Computed values

1. Cs2MnSe2 [Ibam], on the lattice of Cs2MnTe2: DFT-PBEsol largest spin moment on one atom 4.225 μB
2. Mg4OsN4 [P-43m]: DFT (LDA) (remark: doubtful) largest spin moment on one atom 0.000 μB